DFT results

r2SCAN+rVV10 predicts that cadmium tin phosphide(01-18) surface in R3m, #160 has a surface energy of 0.7 J/m2.

r2SCAN+rVV10 gives Bi3In4Pb(100) surface in I4/mcm, #140 a surface energy of 0.5 J/m2.

r2SCAN gives CaGe3Pr(131) surface in Cmcm, #63 a surface energy of 0.6 J/m2.

r2SCAN gives Mg2N2Sr(01-12) surface in P-3m1, #164 a surface energy of 1.1 J/m2.

r2SCAN gives Cd6O8Ti(210) surface in Fm-3m, #225 a surface energy of 1.0 J/m2.

r2SCAN+rVV10 gives RhS2Tl(0001) surface in R-3m, #166 (different surface termination) a surface energy of 0.7 J/m2.

r2SCAN predicts that Au2Ba2Pt(131) surface in Cmce, #64 (remark: perhaps lowered by a distortion) has a surface energy of 0.5 J/m2.

r2SCAN gives AgO12Pb4V3(2-1-11) surface in P-3, #147 a surface energy of 0.4 J/m2.

r2SCAN+U+rVV10 gives CuO4Tc(10-12) surface in P3121, #152 (remark: perhaps lowered by a distortion) a surface energy of 0.3 J/m2.

r2SCAN predicts that HfP2Ta(111) surface in Pmmn, #59 has a surface energy of 1.5 J/m2.

r2SCAN gives Ga6O14Sr4(10-10) surface in R3, #146 a surface energy of 1.1 J/m2.

r2SCAN gives CoFe4(215) surface in I4/mmm, #139 a surface energy of 2.8 J/m2.

r2SCAN gives La2O5Zr(101) surface in Pnma, #62 a surface energy of 0.9 J/m2.

r2SCAN predicts that the (111) surface of Sc2WAl3 in P4332 has a surface energy of 1.6 J/m2.

r2SCAN predicts that the (311) surface of TiPd2Be in Fm-3m has a surface energy of 2.0 J/m2.

r2SCAN predicts that the (0001) surface of CuSe in P63mc has a surface energy of 0.3 J/m2.

PBEsol predicts that BeGa3Ta2Zr3(0001) surface in P63/mcm, #193 has a surface energy of 2.3 J/m2.

r2SCAN+rVV10 gives calcium chloride(221) surface in Pa-3, #205 a surface energy of 0.4 J/m2.

r2SCAN predicts that AuBMn(010) surface in Cmcm, #63 has a surface energy of 1.4 J/m2.

r2SCAN predicts that CdO6Sb2(10-11) surface in P321, #150 (remark: may be polar) has a surface energy of 1.2 J/m2.

r2SCAN gives PbPdSn(401) surface in Cmce, #64 a surface energy of 0.6 J/m2.

r2SCAN gives L12 lanthanum tristannide(211) surface in Pm-3m, #221 a surface energy of 0.6 J/m2.

r2SCAN predicts that CaYZn17(12-32) surface in R3m, #160 has a surface energy of 1.2 J/m2.

r2SCAN+rVV10 gives Mg2Sb2Sr7Te6(10-18) surface in P-3m1, #164 a surface energy of 0.7 J/m2.

r2SCAN+rVV10 predicts that NiPr3Te(10-2) surface in P21/m, #11 (without spin polarization) has a surface energy of 0.9 J/m2.

r2SCAN+rVV10 predicts that the (001) surface of Sr4LaBiTe4 in I4/m has a surface energy of 0.5 J/m2.

r2SCAN+rVV10 gives AgCl6Cs2Tl(221) surface in Fm-3m, #225 a surface energy of 0.4 J/m2.

r2SCAN predicts that Ge3Sb5Ti4(101) surface in P-42m, #111 has a surface energy of 1.0 J/m2.

r2SCAN predicts that the (111) surface of Ti5Re3OsPd in P4/mmm has a surface energy of 3.0 J/m2.

r2SCAN gives the (11-20) surface of Cd3SiO5 in R3m (remark: perhaps lowered by a distortion) a surface energy of 0.9 J/m2.

r2SCAN predicts that Au3Y(213) surface in I4/mmm, #139 has a surface energy of 1.0 J/m2.

r2SCAN+rVV10 predicts that AgHg2InS4(010) surface in Cm, #8 (remark: perhaps lowered by a distortion) has a surface energy of 0.4 J/m2.